orthorhombic O6 Te1 Y2 (P212121, #19); DFT-HSE06; theoretical bandgap energy: 5.3 eV